D019 Ir3W, (10-10) facet, slab thickness = 9.5 Å; DFT (PBEsol); N(E) within ~0.2 eV of EF 0.604 states/eV per atom
HfIn2, (010) film, about 14 Å thick, with Al for the outermost In; hybrid DFT (HSE06); N(E) within ~0.2 eV of EF 0.287 states/eV per atom
monoclinic Ga4Ca3Si2 (C2/m), (110) facet, slab thickness = 7.8 Å; DFT (r2SCAN); N(E) within ~0.2 eV of EF 0.474 states/eV per atom
tetragonal SnRhSr (P4/nmm); WC; N(E) within ~0.2 eV of EF 0.827 states/eV per atom
Ba3Pd2Cu2 (C2/m); DFT (PBEsol); N(E) within ~0.2 eV of EF 0.430 states/eV per atom; isotropic shear modulus μ (Hill approximation) 16.72 GPa; isotropic Young's modulus in the Voigt–Reuss–Hill (VRH) scheme 43.53 GPa; VRH Poisson's ratio 0.301; longitudinal sound speed in the polycrystalline material 2.974 km s⁻¹; vt (polycrystal) 1.585 km s⁻¹
SnPd2La2, (100) slab, about 12 Å thick, orientation given in the ordered crystal's axes, with samarium in place of the outermost lanthanum; DFT (PBEsol); N(E) within ~0.2 eV of EF 1.713 states/eV per atom; electron spin polarization in an energy window around EF 71.86 %; highest spin magnetic moment among all atomic sites 5.677 μB
orthorhombic Cu4Ag5 (Fmm2), (010) facet, slab thickness = 5.9 Å; r2SCAN+SOC; N(E) within ~0.2 eV of EF 0.340 states/eV per atom
ScNi2Zn (P4/mmm); DFT (r2SCAN); N(E) within ~0.2 eV of EF 0.394 states/eV per atom
NiCuSb2 (P-3m1); DFT-LDA; N(E) within ~0.2 eV of EF 0.383 states/eV per atom; average electron speed at the Fermi level 7.282 10⁵ m/s
RhPt4Al5 (P4/m), (110) surface, 19.1 Å film; hybrid DFT (HSE06); N(E) within ~0.2 eV of EF 0.279 states/eV per atom
TaCu (P4/nmm), (101) surface, 10.4 Å film; r2SCAN+SOC; N(E) within ~0.2 eV of EF 0.774 states/eV per atom
trigonal Co2Ru3 (P-3m1), (10-10) facet, slab thickness = 6.8 Å; DFT (r2SCAN); N(E) within ~0.2 eV of EF 1.109 states/eV per atom; electron spin polarization in an energy window around EF -8.76 %; highest spin magnetic moment among all atomic sites 2.069 μB
hexagonal Al6Cu3Sr2 (P-62m), (10-10) facet, slab thickness = 13.4 Å; hybrid DFT (HSE06); N(E) within ~0.2 eV of EF 0.265 states/eV per atom
monoclinic Ni3Te2Se4 (C2/m); HSEsol; N(E) within ~0.2 eV of EF 0.405 states/eV per atom
monoclinic ZrY5N6 (C2/m), (010) facet, slab thickness = 5.1 Å; r2SCAN+SOC; N(E) within ~0.2 eV of EF 0.246 states/eV per atom
tetragonal Zn4TiZr5 (P4/mmm); hybrid DFT (HSE06); N(E) within ~0.2 eV of EF 0.518 states/eV per atom